Computed values

* BaCuBiTe3 (P21/m): WC hole mass (harmonic mean over directions) 0.917 m_e
* KZrTe2, (11-20) film, about 8 Å thick (on the ordered crystal's own axes): vdW-DF-C09 work function 3.22 eV
* SnPtS3Te (P3m1), Br substituting for S (site 2 of 3), 1 in 12: revTPSS density of states within about 0.4 eV of the Fermi level 0.428 states/eV per atom
* ZrCl₂I₂ (P2/c), substitutional Se impurity at the Cl site, 1-in-12 replacement: r2SCAN+rVV10 net spin moment of the cell 1 μB, largest spin moment on one atom 0.430 μB
* trirutile Ta₂VO₆, substitutional Sb impurity at the vanadium site, 1-in-4 replacement: r2SCAN meta-GGA (remark: not the ground state; doubtful: the moment doesn't fit the electron count, so bands are partly filled on this k-mesh) net spin moment of the cell 9.036 μB, largest spin moment on one atom 2.253 μB
* NbRu2Fe (P4/mmm), (110) surface, 6.6 Å film: optB86b-vdW+SOC net moment 0.81 μB per atom
* CuBiS₂(100) (Fdd2), 7.6 Å thick layer: HSEsol ionization potential 5.04 eV
* ordered PdSe₁.₅S₀.₅ (P3̄m1): rVV10 volume 20.4 Å³ per atom
* InGa₂Te₂Se (Cm): HSE06+D3 calculated band gap 1.62 eV
* TaCuGe(001) (Pnma), 7.4 Å thick layer: HSE12s+SOC work function 4.32 eV
* Mg₃CrPt₁₂ (P4/mmm), substitutional Pd impurity at the Pt site (site 3 of 5), 1-in-24 replacement: DFT (PBEsol) lattice constant a 3.889 Å, lattice constant c 15.62 Å, mean distance from the doped site to its 12 nearest neighbours 2.771 Å, change in volume per atom -0.044 %
* Ti₃RhPt₂(101) (P4/mmm), 10.9 Å thick layer: mBEEF work function 4.45 eV
* YCo2In (Pmma), (001) surface, 21.2 Å film: HSE06 hybrid DFT net moment 0.86 μB per atom
* Co₂AlSi(110) (Fm3̄m), 7.9 Å thick layer: r2SCAN meta-GGA (remark: doubtful) surface energy 1.95 J/m²
* PoSbBr (P3m1), Ta substituting for Po, 1 in 9: HSE06+D3(BJ) (remark: doubtful) calculated widest gap near the Fermi level 0.311 eV
* zinc monosulfide (P3m1), substitutional Na impurity at the Zn site (site 2 of 8), 1-in-24 replacement: MS0 (remark: doubtful) net spin moment of the cell 0.129 μB, largest spin moment on one atom 0.024 μB
* ordered In₀.₅Ga₀.₅N (Cc), neutral vacancy on the N sublattice (site 2 of 4), cell size N_atoms = 32: r2SCAN meta-GGA mean outward shift of the defect site's first shell of neighbours 0.028 Å, largest shift of a host atom 0.307 Å
* YPt₄Ge, (001)-oriented slab, about 14 Å thick, orientation given in the ordered crystal's axes, with lutetium in place of the outermost yttrium: MVS density of states within about 0.2 eV of the Fermi level 0.370 states/eV per atom
* TaW₄Mo (P3̄m1), neutral Ta-on-W antisite (next to 3 Mo and 5 W), cell size N_atoms = 36: r2SCAN+D3(BJ)+SOC density of states within about 0.4 eV of the Fermi level 0.392 states/eV per atom
* NaBC(112̄0) (P6₃/mmc), 8.4 Å thick layer: HSE06 hybrid DFT electron affinity 1.39 eV
* Sr₄Ta₃NbO₁₄ (Amm2): r2SCAN meta-GGA density 6.495 g/cm³, mean distance to the nearest neighbour 2.044 Å, lattice constant a 5.712 Å, lattice constant b 3.968 Å, lattice constant c 27.30 Å, mean distance from Ta to its 6 nearest neighbours 1.997 Å
* La₂AsTe(110) (P4/mmm), 15.6 Å thick layer: MACE-MPA-0 (machine-learned potential) surface energy 0.47 J/m²
* lithium niobite (R3m): r2SCAN meta-GGA calculated smallest direct gap 1.881 eV
* ScSnO₂ (R3̄m), substitutional Mn impurity at the Sn site, 1-in-7 replacement: r2SCAN meta-GGA lattice constant a 3.188 Å, lattice constant c 19.77 Å, mean distance from the doped site to its 2 nearest neighbours 2.023 Å, change in volume per atom -2.517 %
* BaRh₂Ge₂(101) (I4/mmm), 3.9 Å thick layer: HISS (remark: doubtful) density of states within about 0.2 eV of the Fermi level 0.535 states/eV per atom
* Mg₄Pt₂Ga₃(110) (C2/m), 8.1 Å thick layer: DFT-LDA work function 3.55 eV
* RhCoNiAl₃(110) (P4mm), 6.2 Å thick layer: BEEF-vdW density of states within about 0.2 eV of the Fermi level 0.473 states/eV per atom, spin polarisation near the Fermi level -5.94 %, largest spin moment on one atom 0.182 μB
* Bi₂SSe₂(010) (Pnma), 4.1 Å thick layer: r2SCAN+D3(BJ)-ATM electron affinity 4.19 eV
* ordered Ba₀.₇₅Sr₀.₂₅Po (Pm3̄m): HSE06 hybrid DFT calculated band gap 2.12 eV
* Ca₂H₃Br(101̄0) (P3̄m1), 10.0 Å thick layer: HSE06 hybrid DFT surface energy 0.86 J/m²
* CaRuGa₂(100) (Pnma), 11.0 Å thick layer: MACE-MPA-0 (machine-learned potential) surface energy 1.09 J/m²
* V₂W₃N₅ (P6̄m2): r2SCAN+rVV10 density of states within about 0.4 eV of the Fermi level 0.383 states/eV per atom